Simulation summary

C in a void of the film (site 3, with 3 Ti, 3 Ge and 1 Si as neighbours) at a contact of amorphous Ti0.50(Si,Ge)0.50 on Si0.5Ge0.5, sample 3 by HSE06 + spin-orbit coupling -> energy of segregation from the bulk -0.7 eV, electron injection barrier shift 0.105 eV